Simulation summary

Formula & Space group & Method & Formation energy [eV per atom] \\
\hline
VAlC$_{2}$ & #156 & GGA-PBEsol & 0.17 \\